Calculated properties

| Formula | Space group | Theory | Result |
|---|---|---|---|
| SnSrHf2O6 | P4/mmm | SevenNet-0 (machine-learned potential) | G_VRH 83.58 GPa; Hill-averaged Young's modulus 215.6 GPa; elastic constant C11 327.3 GPa; elastic constant C12 96.57 GPa; elastic constant C13 91.21 GPa; elastic constant C33 324.4 GPa |
| 1T-HfSe2 | P-3m1 | DFT (LDA) | G_VRH 29.33 GPa; Hill-averaged Young's modulus 70.60 GPa; elastic constant C11 128.2 GPa; elastic constant C12 24.74 GPa; elastic constant C13 9.34 GPa; elastic constant C33 52.16 GPa |
| Fe2Ni | #225 | SevenNet-0 (machine-learned potential) | G_VRH 21.24 GPa; Hill-averaged Young's modulus 60.25 GPa; elastic constant C11 137.8 GPa; elastic constant C12 115.7 GPa; elastic constant C44 32.85 GPa; Poisson's ratio (Voigt–Reuss–Hill average) 0.418 |
| RbGaTe2 | P63/mmc | DFT-PBEsol | G_VRH 10.73 GPa; Hill-averaged Young's modulus 28.94 GPa; elastic constant C11 44.66 GPa; elastic constant C12 32.09 GPa; elastic constant C13 17.62 GPa; elastic constant C33 62.77 GPa |
| Au4Co2Fe | #166 | PET-OMat-S (machine-learned potential) | G_VRH 27.61 GPa; Hill-averaged Young's modulus 77.80 GPa; elastic constant C11 182.1 GPa; elastic constant C12 135.3 GPa; elastic constant C13 108.7 GPa; elastic constant C33 212.6 GPa |
| ZnSiSb2 | I-42d | PET-OMAD-S (machine-learned potential) | G_VRH 30.30 GPa; Hill-averaged Young's modulus 76.02 GPa; elastic constant C11 79.03 GPa; elastic constant C12 37.83 GPa; elastic constant C13 38.27 GPa; elastic constant C33 77.85 GPa |
| NbTi7N8 | #12 | PET-OMAD-S (machine-learned potential) | G_VRH 156.6 GPa; Hill-averaged Young's modulus 395.4 GPa |
| Ni2PtCo | #160 | EAM (force field) | G_VRH 60.88 GPa; Hill-averaged Young's modulus 164.1 GPa; elastic constant C11 279.0 GPa; elastic constant C12 142.2 GPa; elastic constant C13 121.0 GPa; elastic constant C33 290.7 GPa |
| ordered Ta0.5Nb0.5O2 | #65 | PET-OMat-S (machine-learned potential) | G_VRH 94.99 GPa; Hill-averaged Young's modulus 250.7 GPa; Poisson's ratio (Voigt–Reuss–Hill average) 0.320; longitudinal wave speed cL in a polycrystal 6.827 km s⁻¹; polycrystalline transverse sound velocity 3.516 km s⁻¹; Debye temperature derived from elastic moduli 509.6 K |
| Sr2ZrMnO6 | P4/mmm | CHGNet 0.3.0 (machine-learned potential) | G_VRH 64.59 GPa; Hill-averaged Young's modulus 167.0 GPa; elastic constant C11 240.4 GPa; elastic constant C12 70.25 GPa; elastic constant C13 78.19 GPa; elastic constant C33 276.2 GPa |
| Ga2B3N4P | #44 | PET-OMat-S+D3(BJ) (machine-learned potential) | G_VRH 160.2 GPa; Hill-averaged Young's modulus 387.6 GPa; Poisson's ratio (Voigt–Reuss–Hill average) 0.210; Vickers hardness (empirical model) 24.18 GPa; longitudinal wave speed cL in a polycrystal 9.580 km s⁻¹; polycrystalline transverse sound velocity 5.803 km s⁻¹ |
| NbTi2N3 | #71 | MACE-MPA-0 (machine-learned potential) | G_VRH 128.8 GPa; Hill-averaged Young's modulus 333.0 GPa; Poisson's ratio (Voigt–Reuss–Hill average) 0.293; longitudinal wave speed cL in a polycrystal 8.288 km s⁻¹; polycrystalline transverse sound velocity 4.486 km s⁻¹; Debye temperature derived from elastic moduli 692.4 K |
| rock-salt scandium nitride | #225 | MACE-MPA-0 (machine-learned potential) | G_VRH 164.3 GPa; Hill-averaged Young's modulus 383.8 GPa; elastic constant C11 387.8 GPa; elastic constant C12 94.81 GPa; elastic constant C44 177.5 GPa; Poisson's ratio (Voigt–Reuss–Hill average) 0.168 |
| NbTl3S2Se2 | #42 | PET-MAD-S 1.6 (machine-learned potential) | G_VRH 5.68 GPa; Hill-averaged Young's modulus 15.74 GPa; Poisson's ratio (Voigt–Reuss–Hill average) 0.385; longitudinal wave speed cL in a polycrystal 2.184 km s⁻¹; polycrystalline transverse sound velocity 0.946 km s⁻¹; Debye temperature derived from elastic moduli 102.0 K |
| SnGe4Si | #5 | PET-OMAD-S (machine-learned potential) | G_VRH 32.35 GPa; Hill-averaged Young's modulus 80.75 GPa; Poisson's ratio (Voigt–Reuss–Hill average) 0.248; Vickers hardness (empirical model) 4.885 GPa; longitudinal wave speed cL in a polycrystal 4.128 km s⁻¹; polycrystalline transverse sound velocity 2.390 km s⁻¹ |
| Ga4TeSe2S | P3m1 | SevenNet-0+D3(BJ) (machine-learned potential) | G_VRH 13.22 GPa; Hill-averaged Young's modulus 34.29 GPa; elastic constant C11 63.80 GPa; elastic constant C12 23.83 GPa; elastic constant C13 12.53 GPa; elastic constant C33 39.06 GPa |